{"formula": "the product complex of the gas-phase ligand exchange GaF3 + GeH4 → GaHF2 + GeH3F", "case": "singlet", "xc": "ωB97X-D3(BJ)", "Ge-F distance (bond that the reaction forms) [Å]": 1.83, "Ge-F Mayer bond order (bond that the reaction forms)": 0.67}
{"formula": "vapor-phase conversion of WOF4 and GeH3 into WOF3 and GeH3F by an abstraction mechanism", "xc": "ωB97X-D3(BJ)", "Ge-F distance (new bond in the second product) [Å]": 1.75, "Ge-F Mayer bond order (new bond in the second product)": 0.92, "Hirshfeld charge on the Ge in the second product [e]": 0.41}